Simulation summary

Q: What does DFT-HSE06 give for RbZnInAs$_{2}$(100) surface (No. 12) (13.5 Å thick film)?
A: The theoretical band gap is 0.92 eV.

Q: What does DFT-r2SCAN give for Zr$_{6}$AlO(11-20) surface (No. 148) (4.2 Å thick film)?
A: The average DOS within approximately ±0.2 eV of the Fermi level is 1.128 states/eV per atom.

Q: What does DFT-HSE06 give for the (110) surface of Mg5Pd (P4/mmm) (9.1 Å film) (remark: doubtful)?
A: The average DOS within approximately ±0.2 eV of the Fermi level is 0.297 states/eV per atom.

Q: What does DFT-r2SCAN give for a Cr substitutional on Fe (Cr$_\text{Fe}$) (next to 4 Fe, 4 Mn and 4 Ni) in MnFe$_{2}$Ni$_{2}$ (No. 123) (12.5% Cr doping) (remark: doubtful)?
A: The average DOS within approximately ±0.4 eV of the Fermi level is 0.644 states/eV per atom, the spin polarization near E$_{F}$ is -53.54 %, the total spin magnetic moment of the cell is 36.62 μB and the maximum site-projected spin moment is 3.679 μB.